At the HSE06 level, N occupying the oxygen site in amorphous 5:1:6 In-Ga-Zn oxide (oxygen position formerly bound to one gallium (1.82 Å) and two indium atoms (2.15, 2.16 Å)) (remark: a learned potential made the glass; not checked against measurements, and a related check on crystals missed; a single hole may be bound too weakly; one site in one model; may include the glass's own relaxation) shows a correlation energy U including structural relaxation of -0.13 eV.
According to r²SCAN+rVV10, AlMe2Cl adsorbed on bare amorphous HfO2 (coverage 0.84 per nm², intact) (remark: not checked against measurements; one small patch, and a learned potential made the glass) has an adsorption energy referenced to half a gas-phase [AlMe2Cl]2 molecule of -2.55 eV.
According to a collision-limit estimate on CCSD(T)//PBE0-D3(BJ), the gas-phase reaction TaO(NEtMe)3 → TaO(NEtMe)2 + NEtMe (remark: not checked against measurements) has a log10 of an upper bound on the high-pressure rate constant in s⁻¹ at 200 °C of -21.8, a log10 of an upper bound on the high-pressure rate constant in s⁻¹ at 300 °C of -14.3 and a log10 of an upper bound on the high-pressure rate constant in s⁻¹ at 400 °C of -9.1.
According to ωB97X-D3(BJ), gaseous TaOI2 (name: diiodooxotantalum) has a Ta–O separation of 1.697 Å, a Ta–I interatomic distance (central atom to ligand) of 2.619 Å, an angle between two Ta–I bonds of 131 degrees and an I–Ta–O valence angle of 114 degrees.
At the r²SCAN+rVV10 level, tetragonal (P42/nmc) ZrO2 with Al on 9.38% of the cation sites and V on 9.38% of the cation sites (stress-free, one quasi-random Zr26Al3V3O64 cell) (remark: the tetragonal cell is distorted, and is tetragonal only on average) shows a density ρ of 5.685 g/cm³.
At the HSE06 on r²SCAN geometries level, an In atom (neighbours O at 2.12, 2.15, 2.21, 2.22, 2.27 and 2.27 Å; nearest metal Ga at 2.99 Å; 4.83 Å from the defect) at an O vacancy (charge +1; the missing O was bonded to 2 Ga and 1 Zn; nearest metals Ga at 1.6 Å, Zn at 2.6 Å, Ga at 2.7 Å, Ga at 2.9 Å and Ga at 3.1 Å) in amorphous In-Ga-Zn oxide (In:Ga:Zn = 1:2:1) (remark: not checked against measurements; a learned potential made the glass; this method's Ga and In couplings were 30 to 70% too small in two measured radicals; the isotropic part lacks core polarization; this form is never the stable one in HSE06) shows a ¹¹⁵In Fermi contact hyperfine coupling of 65.3 MHz, a principal value of A(¹¹⁵In) with the smallest magnitude of 63.2 MHz, a ¹¹⁵In hyperfine coupling tensor principal component (intermediate in magnitude) of 63.5 MHz and a ¹¹⁵In hyperfine interaction along the principal axis of strongest coupling of 69.1 MHz.
At the scalar-relativistic PBE0 level, the Fe + Zr system (two neutral atoms in free space) (zero of energy at infinitely separated atoms, lowest electronic state obtained) (remark: not checked against measurements) shows an E_int at R = 0.6 Å of 943.9 eV, an E_int at R = 0.7 Å of 525.5 eV, an E_int at R = 0.8 Å of 288.7 eV, an E_int at R = 0.9 Å of 162.8 eV, an E_int at R = 1 Å of 93.56 eV and an E_int at R = 1.1 Å of 53.65 eV.
At the r²SCAN+rVV10 level, a free-standing (100) film of 6 cation layers cut from polar orthorhombic (Pca21) Hf0.5Zr0.5O2 (polar axis c, Hf and Zr in alternate planes, with 2 HF taken up on each face per 26 Å² cell) (remark: not checked against measurements) shows a surface energy per unit area (mean of both faces, relative to the crystal and free HF at 0 K) of -0.83 J m⁻², a ΔE vs. bulk m-phase (P21/c) and free HF at 0 K of -182.4 meV per cation, a bulk energy of the parent phase with respect to monoclinic P21/c bulk of 38.7 meV per cation and an average adsorption energy E_ads per HF molecule, referenced to the clean slab (negative if favourable) of -2.155 eV.
According to DD-RSH-CAM + a hydrogenic model with r²SCAN's band mass, Co in an interstitial position in β-molybdenum disilicide (remark: an unsure finite-size correction; a lower state may be missing; less sure for a partly filled d or f shell; this method missed its lab check) has an ε(-/0) − E_v of 0.00 eV and an E_c − ε(-/0) of 0.36 eV.
At the RPBE//rev-vdW-DF2 level, OH-covered Si-terminated CoSi2(111) (periodic surface cell of 1.12 square nanometres) (remark: not checked against measurements; the surface itself rearranges; lies above a mixture of thinner and denser layers in rev-vdW-DF2; may be far too high, as forms that rebuild the surface were set aside) shows an average formation energy per adsorbate at a coverage of 16.1 nm⁻², relative to gas-phase H2O and H2 of -0.34 eV.
According to r²SCAN+rVV10//rev-vdW-DF2, the ScCl2–ScSi(010) adsorption system (scandium/silicon surface termination, Miller indices in the c < a < b setting) (remark: the same calculation in rev-vdW-DF2 missed its lab check) has an energy of formation from Sc(s), HCl(g) and H2(g) of -5.52 eV.
At the rev-vdW-DF2 level, CH3N(CH2)NH2 adsorbed on Rh(111) shows a Bader charge on the adsorbate (net) of 0.06 e, a work function change upon adsorption at one adsorbate per 1.01 nm² of -1.51 eV and a wavenumber of the stiffest harmonic adsorbate mode of 3326 1/cm.
At the rev-vdW-DF2 on r²SCAN+rVV10 geometries level, one Cr adatom on free-standing monolayer 1H-MoS2 with a 21.8° pentagon-heptagon tilt boundary containing Mo-Mo bonds (remark: the same calculation in r2SCAN+rVV10 missed its lab check) shows a depth of the deepest binding site below the free-atom energy (positive if bound) of 3.44 eV, an energy at the top of the pass-through barrier, relative to the atom far from the sheet of -2.95 eV, a relative energy of the deepest site (zero: adatom on pristine sheet) of -2.06 eV and a saddle-point energy for permeation through the sheet, relative to an adatom on the pristine sheet of -1.57 eV.
According to transition-state theory on ωB97M-V//r²SCAN+rVV10, the reaction [C4H12NSi]* + Ru(tmm)(CO)3 → [C4H12NSi]Ru(tmm)(CO)2* + CO (Ru(tmm)(CO)3 = tricarbonyl(trimethylenemethane)ruthenium) at a full inhibitor layer of bis(dimethylamino)dimethylsilane (bound by SiMe2(NMe2)2 + H* → SiC4H12N* + C2H7N; 2.0 per nm²), less one molecule per cell, on amorphous TiO2 with 4.1 OH per nm² (1.46 nm² cell, gas at 10 Pa) (remark: not checked against measurements; an unconfirmed saddle; one patch of a glass that a learned potential made; with estimated vibrations) has a lg(r_net / s⁻¹) per site, competing pathways excluded, T = 150 °C of -16.0, a lg(r_net / s⁻¹) per site, competing pathways excluded, T = 250 °C of -13.1 and a lg(r_net / s⁻¹) per site, competing pathways excluded, T = 350 °C of -11.1.
At the HSE06 on r²SCAN geometries level, an O atom (neighbours Zn at 1.86 Å (which has 4 O), In at 2.09 Å (5 O), In at 2.11 Å (6 O); 3.68 Å from the defect) at interstitial H (charge -1; as H on metal; nearest metals In at 1.8 Å, Ga at 2.4 Å, In at 2.6 Å, In at 3.2 Å and Zn at 3.4 Å) in a-InGaZnO (In:Ga:Zn = 2:1:1) (remark: such values missed their lab check; a learned potential made the glass; usually not the lowest form at this charge; includes a lasting rearrangement of the glass) shows an electric quadrupole coupling constant C_Q of the O-17 nucleus of 4.94 MHz and an asymmetry parameter η of the electric field gradient tensor of 0.59.
According to r²SCAN+rVV10, a single Cu adatom on the Ru_0.75Ti_0.25 top layer of Ru(0001) (remark: this method missed its lab check on metal adatoms; the added element's arrangement is assumed) has an atomic adsorption energy with respect to the isolated atom (negative means binding) of -3.863 eV.
At the r²SCAN+rVV10 level, polar orthorhombic (Pca2_1) Hf0.5Zr0.5O2, Mo on 12.5% of cation sites, compensating cation vacancies on 6.25% of cation sites (mechanically free, single Zr14Hf12Mo4O64 SQS, monodomain, long axis as 1, polarization as 3, sign of P taken from the fluorite reference) (remark: not checked against measurements; uncertain, as one strain is very soft; functionals disagree widely) shows a piezoelectric coefficient d33 of -1.6 pm/V.
At the r²SCAN+rVV10 level, rock salt GaN with Y on 50% of the cation sites (stress-free, one quasi-random Ga24Y24N48 cell) shows a mean net Bader charge of Ga of 1.55 e, a mean net Bader charge of Y of 2.01 e and a mean net Bader charge of N of -1.78 e.
At the r2SCAN level, diffusion of the Al vacancy along the coincidence interface of RhAl(110) with O-terminated α-quartz SiO2(0001) (10:6 coincidence cell, rotation angle 0°, SiO2 strained by 0.9% and -1.1%) (remark: this method missed its lab check; an idealized interface; metastable, as the host can rebuild around the defect) shows a defect segregation energy with respect to bulk RhAl (negative = bound) of 1.16 eV.
At the TASK on r²SCAN geometries level, 4H-SiC (P63mc) with Bi on 1.56% of the Si sites (7.6×10²⁰ cm⁻³) (periodic array of neutral dopants, site beside 4 C (quasi-cubic), at the undoped r2SCAN lattice, site symmetry 3m, no spin-orbit coupling) (remark: not checked against measurements; another form is close in energy, and other methods may prefer it) shows a computed mean energy of the Bi s level in the gap (above the valence band edge) of 2.87 eV, a computed bottom of the Bi s level in the gap (above the valence band edge) of 2.46 eV, a computed top of the Bi s level in the gap (above the valence band edge) of 3.09 eV, a filling of the Bi s level in the gap of 49 % and a share on Bi of the Bi s level in the gap of 31 %.
According to ωB97M-V//ωB97X-D3(BJ), the gas-phase dissociation In(OMe)3⁺ → In(OMe)2⁺ + OCH3 (remark: not checked against measurements) has a D(0 K) of 1.29 eV.
According to ωB97M-V without VV10//ωB97X-D3(BJ), gaseous HfCpCl2 (name: dichloro(cyclopentadienyl)hafnium) has a dipole moment of 3.52 D.
At the scalar-relativistic r²SCAN level, an isolated pair of neutral Ti and Sn atoms (lowest electronic state found) shows a HOMO level at 2 Å separation of -3.99 eV, a HOMO level at 2.2 Å separation of -3.76 eV and a HOMO level at 2.4 Å separation of -4.06 eV.
According to DD-r²SCAN, P on Si's site next to a vacancy of O in α-quartz SiO2 (P3221) (in its lowest form at each charge) (remark: depends on the cell's size; not checked against measurements) has a shift per unit pressure of the (0/-1) defect level measured from the valence band edge, E_T − E_V of 26 meV/GPa and a pressure coefficient of the depth of the (0/-1) charge transition level below the conduction band edge of 103 meV/GPa.